Relaxed structures from a DFT study of Si on Ga's site next to a vacancy of P in GaP (F-43m)

They can include metastable forms, forms that only their symmetry keeps from distorting, and reference structures, such as a clean host or a free molecule. Many lattices were held, and may come from another functional. Learned potentials proposed many of the starting structures, and made any amorphous part.

A supercell with the defect (107 Ga, 107 P and 1 Si atoms), relaxed in r2SCAN:
215
Lattice="0 0 16.3558 0 16.3559 0 -16.3559 0 0" pbc="T T T"
Ga -10.912 0.015 0
Ga -5.453 0.008 0
Ga -0.008 0.004 0.004
Ga -13.648 2.745 0.009
Ga -8.164 2.739 0.006
Ga -2.719 2.743 0.013
Ga -10.903 5.447 0.009
Ga -5.417 5.497 0.017
Ga -0.021 5.539 0.045
Ga -8.174 8.183 0.007
Ga -10.893 10.903 0.001
Ga -2.766 13.642 0.017
Ga -13.628 8.154 0.065
Ga -2.726 8.601 0.347
P -4.118 12.255 1.335
P -15 1.363 1.366
P -9.534 1.366 1.364
P -4.083 1.369 1.363
P -12.262 4.081 1.372
P -6.793 4.11 1.366
P -1.357 4.11 1.373
P -9.535 6.809 1.366
P -4.057 6.881 1.384
P -12.243 9.532 1.371
P -6.81 9.544 1.36
P -14.975 12.257 1.4
P -9.54 12.269 1.364
P -12.268 14.992 1.37
P -6.817 14.995 1.356
P -1.369 14.987 1.358
P -14.998 6.84 1.482
Ga -2.726 10.557 2.303
Si -0.053 8.31 2.594
Ga -8.172 0 2.725
Ga -10.907 2.712 2.733
Ga -5.432 2.744 2.729
Ga -0.002 2.732 2.73
Ga -8.183 5.438 2.732
Ga -2.691 5.508 2.729
Ga -10.888 8.163 2.741
Ga -13.628 10.838 2.75
Ga -8.174 10.896 2.721
Ga -10.91 13.616 2.73
Ga -5.453 13.619 2.712
Ga -0.052 13.591 2.734
Ga -13.65 16.342 2.728
Ga -2.727 16.354 2.724
Ga -13.607 5.434 2.76
Ga -5.479 8.151 2.753
P -1.424 12.065 3.887
P -1.238 6.876 4.028
P -4.057 9.52 4.023
P -12.275 1.343 4.091
P -6.795 1.362 4.085
P -1.362 1.36 4.087
P -14.98 4.071 4.103
P -9.538 4.068 4.096
P -4.059 4.118 4.085
P -12.237 6.794 4.109
P -6.839 6.797 4.107
P -14.998 9.421 4.063
P -9.535 9.538 4.095
P -12.281 12.245 4.09
P -6.81 12.259 4.081
P -15.017 14.962 4.078
P -9.539 14.984 4.086
P -4.08 14.968 4.072
Ga -2.708 13.514 5.338
Ga -2.718 2.733 5.449
Ga -16.333 5.46 5.444
Ga -2.691 8.175 5.396
Ga -5.417 10.887 5.407
Ga -0.021 10.858 5.365
Ga -13.644 13.614 5.448
Ga -8.171 13.621 5.447
Ga -5.434 16.343 5.445
Ga -0.008 16.337 5.446
Ga -13.628 2.706 5.465
Ga -8.164 2.714 5.456
Ga -10.886 5.432 5.471
Ga -5.444 5.45 5.454
Ga -13.607 8.144 5.47
Ga -8.183 8.171 5.465
Ga -10.903 10.895 5.456
Ga -10.904 16.344 5.453
P -15.002 1.345 6.819
P -9.539 1.355 6.815
P -4.08 1.361 6.807
P -12.267 4.076 6.827
P -6.805 4.084 6.82
P -1.352 4.097 6.807
P -14.98 6.801 6.833
P -9.538 6.807 6.836
P -4.059 6.819 6.785
P -12.262 9.532 6.822
P -6.793 9.538 6.794
P -1.357 9.53 6.794
P -15.021 12.229 6.767
P -4.076 12.247 6.787
P -9.538 12.263 6.812
P -1.38 14.932 6.754
P -12.276 14.98 6.809
P -6.809 14.989 6.807
Ga -0.007 13.609 8.145
Ga -2.717 16.332 8.148
Ga -10.899 2.719 8.185
Ga -5.441 2.723 8.181
Ga -0.001 2.726 8.178
Ga -13.628 5.439 8.198
Ga -8.164 5.448 8.19
Ga -2.718 5.455 8.171
Ga -10.907 8.171 8.192
Ga -5.432 8.175 8.159
Ga -0.002 8.174 8.172
Ga -13.648 10.895 8.159
Ga -8.164 10.897 8.165
Ga -2.719 10.891 8.161
Ga -10.908 13.624 8.174
Ga -5.437 13.623 8.155
Ga -13.634 16.346 8.18
Ga -8.173 16.351 8.175
P -12.273 1.359 9.545
P -6.813 1.365 9.539
P -1.371 1.364 9.539
P -9.539 4.089 9.549
P -4.08 4.097 9.543
P -6.794 6.819 9.542
P -1.362 6.816 9.544
P -15 9.538 9.54
P -9.534 9.539 9.538
P -4.083 9.541 9.535
P -12.285 12.261 9.527
P -6.807 12.268 9.526
P -1.365 12.261 9.531
P -15.009 14.98 9.529
P -9.545 14.992 9.535
P -4.086 14.992 9.527
P -15.002 4.085 9.558
P -12.275 6.813 9.561
Ga -10.905 0 10.903
Ga -5.445 0.007 10.897
Ga -0.002 0.005 10.899
Ga -13.634 2.724 10.914
Ga -8.173 2.729 10.908
Ga -2.717 2.756 10.927
Ga -10.904 5.451 10.916
Ga -5.434 5.459 10.917
Ga -0.008 5.458 10.922
Ga -13.65 8.176 10.917
Ga -8.172 8.179 10.903
Ga -2.727 8.18 10.906
Ga -10.912 10.904 10.889
Ga -5.453 10.904 10.895
Ga -0.008 10.9 10.9
Ga -13.638 13.629 10.897
Ga -8.175 13.632 10.891
Ga -2.727 13.629 10.892
P -9.555 12.273 12.248
P -15.009 1.375 12.28
P -9.545 1.369 12.268
P -4.086 1.376 12.267
P -12.276 4.094 12.28
P -6.809 4.097 12.27
P -1.38 4.15 12.328
P -15.017 6.826 12.298
P -9.539 6.817 12.275
P -4.08 6.832 12.291
P -12.268 9.534 12.267
P -6.817 9.548 12.264
P -1.369 9.546 12.273
P -14.999 12.261 12.27
P -4.096 12.278 12.257
P -12.28 14.997 12.263
P -6.818 15.004 12.255
P -1.372 14.996 12.263
Ga -13.638 0.007 13.631
Ga -8.175 0.012 13.628
Ga -2.727 0.012 13.631
Ga -10.908 2.73 13.636
Ga -5.437 2.749 13.637
Ga -13.644 5.456 13.645
Ga -8.171 5.457 13.639
Ga -10.91 8.174 13.644
Ga -5.453 8.192 13.64
Ga -13.615 10.912 13.624
Ga -8.197 10.908 13.611
Ga -2.766 10.887 13.618
Ga -10.905 13.64 13.619
Ga -5.464 13.639 13.621
Ga 0 13.641 13.619
Ga -0.007 2.758 13.651
Ga -2.708 5.566 13.745
Ga -0.052 8.17 13.669
P -12.285 1.377 14.998
P -6.807 1.377 14.992
P -1.365 1.373 14.999
P -15.021 4.137 15.031
P -9.538 4.091 14.997
P -4.076 4.117 15.013
P -12.281 6.814 15.015
P -6.81 6.823 15.001
P -14.975 9.504 15.002
P -9.54 9.54 14.991
P -4.118 9.569 15.005
P -12.258 12.267 14.993
P -6.862 12.295 14.965
P -1.407 12.273 14.987
P -14.999 14.99 14.999
P -9.555 15.012 14.987
P -4.096 15.002 14.982
P -1.424 7.017 15.195
Ga -16.177 11.081 16.179
Ga -5.5 10.946 16.314
Ga -13.615 13.636 16.348
Ga -8.197 13.649 16.352
